Task: estimate the rev-vdW-DF2 result for the reaction Si3H8* → SiH3SiHSiH3* + H* on Ru/Si-terminated CsCl-type RuSi(110) precovered with 1.2 dmbd per nm² (1.7 nm² cell, dmbd: 2,3-dimethylbutadiene) (remark: this method missed its lab check on clean surfaces' barriers; an adsorbate has partly split; it may split as it lands; the surface itself rearranges).
Answer: energy barrier for the surface reaction from the adsorbed initial state 0.77 eV

Task: estimate the r²SCAN+rVV10//rev-vdW-DF2 result for the reaction CH2CHC* → CHCHC* + H* on Al-terminated θ-CuAl2(001) (remark: the same calculation in rev-vdW-DF2 missed its lab check).
Answer: energy barrier for the surface reaction from the adsorbed initial state 1.45 eV

Q: What does optB88-vdW//rev-vdW-DF2 give for the cleavage of adsorbed SiHOC(CF<sub>3</sub>)(CHC(CF<sub>3</sub>)(O)) into surface-bound hexafluoroacetylacetonate and SiH on the (111) face of copper (hfac: hexafluoroacetylacetonate) (remark: the same calculation in rev-vdW-DF2 missed its lab check)?
A: The energy barrier for the surface reaction from the adsorbed initial state is 0.45 eV.

Task: estimate the rev-vdW-DF2 result for the reaction cyclo[C(CF3)CHC(CF3)OSiO]* → SiOC(CF3)(CHC(CF3)(O))* on Rh(211) (remark: this method missed its lab check).
Answer: energy barrier for the surface reaction from the adsorbed initial state 0.49 eV

Task: estimate the r²SCAN+rVV10//rev-vdW-DF2 result for PFO(ads) → PF(ads) + O(ads) on the Ru(0001) surface (remark: the same calculation in rev-vdW-DF2 missed its lab check).
Answer: energy barrier for the surface reaction from the adsorbed initial state 1.08 eV

Task: estimate the r²SCAN+rVV10//rev-vdW-DF2 result for the reaction H2O* → OH* + H* on Mo(110) (remark: the same calculation in rev-vdW-DF2 missed its lab check).
Answer: energy barrier for the surface reaction from the adsorbed initial state 0.37 eV and E<sub>TS</sub> relative to the gas-phase reactant -0.43 eV

Task: estimate the r²SCAN+rVV10//rev-vdW-DF2 result for the decomposition of Al(CH<sub>3</sub>)<sub>2</sub>Cl* to Al(CH<sub>3</sub>)Cl* + CH<sub>3</sub>* on the (110) face of NiAl terminated by both aluminum and nickel and carrying 12.8 Al adatoms per square nanometer (cell cross-section 0.94 nm^2) (remark: the same calculation in rev-vdW-DF2 missed its lab check on clean surfaces' barriers).
Answer: energy barrier for the surface reaction from the adsorbed initial state 0.17 eV, E<sub>TS</sub> relative to the gas-phase reactant -1.08 eV and coverage-induced shift of the transition-state energy from its clean-surface value, both relative to the gas phase -0.06 eV

Q: What does optB88-vdW//rev-vdW-DF2 give for *TiCl<sub>4</sub> → *TiCl<sub>3</sub> + *Cl on C54-TiSi<sub>2</sub>(111) (Si-terminated) (remark: the same calculation in rev-vdW-DF2 missed its lab check)?
A: The energy barrier for the surface reaction from the adsorbed initial state is 0.21 eV and the E<sub>TS</sub> relative to the gas-phase reactant is -0.58 eV.

Q: What does RPBE//rev-vdW-DF2 give for fluorine loss from adsorbed SiF<sub>4</sub> (SiF<sub>4</sub>* → SiF<sub>3</sub>* + F*) on the Mo/Si-terminated (110) slab of tetragonal MoSi<sub>2</sub> (remark: DFT didn't follow the whole path; the reactant is unbound in this method, so this means little)?
A: The energy barrier for the surface reaction from the adsorbed initial state is 0.81 eV.

Task: estimate the RPBE//rev-vdW-DF2 result for the reaction AlH3(N(CH3)3)* → AlH2(N(CH3)3)* + H* on Co(0001) (remark: it probably has a faster way to split).
Answer: energy barrier for the surface reaction from the adsorbed initial state 0.06 eV and E<sub>TS</sub> relative to the gas-phase reactant -1.63 eV

Task: estimate the optB88-vdW//rev-vdW-DF2 result for the reaction SiH2Cl2* → SiHCl2* + H* on Si-terminated MnP-type RhSi(011) (axes b < a < c) (remark: the same calculation in rev-vdW-DF2 missed its lab check).
Answer: energy barrier for the surface reaction from the adsorbed initial state 0.06 eV and E<sub>TS</sub> relative to the gas-phase reactant -0.48 eV

Q: What does rev-vdW-DF2 give for CHNH<sub>2</sub>* → NH<sub>2</sub>* + CH* on Co/Si-terminated CoSi(100) (remark: this method missed its lab check)?
A: The energy barrier for the surface reaction from the adsorbed initial state is 1.35 eV.

Task: estimate the RPBE//rev-vdW-DF2 result for CH<sub>2</sub>C(O)O(ads) → CHC(O)O(ads) + H(ads) on the Ir(211) surface.
Answer: energy barrier for the surface reaction from the adsorbed initial state 0.35 eV

Task: estimate the r²SCAN+rVV10//rev-vdW-DF2 result for *CHCHCHCC → *CHCHCC + *CH on the Al-terminated (110) facet of Al<sub>3</sub>Ta (remark: the same calculation in rev-vdW-DF2 missed its lab check).
Answer: energy barrier for the surface reaction from the adsorbed initial state 1.74 eV

Task: estimate the RPBE//rev-vdW-DF2 result for the reaction cyclo[CH2CH2CH2CH2CH2CH2CHCH]* → cyclo[CH2CH2CH2CHCH2CH2CHCH]* + H* on Si-terminated PtSi(011) (axes b < a < c).
Answer: energy barrier for the surface reaction from the adsorbed initial state 2.69 eV and E<sub>TS</sub> relative to the gas-phase reactant 1.76 eV

Q: What does optB88-vdW//rev-vdW-DF2 give for the reaction Mo(NH3)Cl2* → Mo(NH3)Cl* + Cl* on Mo/N-terminated β-Mo2N(001) (remark: the same calculation in rev-vdW-DF2 missed its lab check)?
A: The energy barrier for the surface reaction from the adsorbed initial state is 0.45 eV.